Calculated properties

Formula  Symmetry  Functional  Result
Pd₆Ag₂Ge  P6̄2m  DFT-r2SCAN  unscreened Drude plasma frequency ħω_p 4.95 eV; minimum unscreened plasma energy over polarizations 4.50 eV; LSPR quality factor −ε′/ε″ (λ = 633 nm) 0.41; solar absorptance at zero transmittance 36 %; visible transmittance T_vis at a film thickness of 10 nm 26 %; hyperbolic bandwidth 0.00 eV
Th6Mn23-type Yb₆Fe₂₃  -  DFT-r2SCAN  unscreened Drude plasma frequency ħω_p 2.71 eV; position of the lowest plasmon resonance 8.76 eV; LSPR quality factor −ε′/ε″ (λ = 633 nm) 0.06; solar absorptance at zero transmittance 41 %; visible transmittance T_vis at a film thickness of 10 nm 25 %; absorptive part ε_2 of the interband dielectric function averaged from 800 to 2500 nm 43